Simulation summary

r2SCAN+rVV10 run on NiTeO3 in R-3 finished: G = 28 GPa, E-modulus = 69 GPa
r2SCAN+rVV10 run on IrP2 in P21/c finished: G = 145 GPa, E-modulus = 356 GPa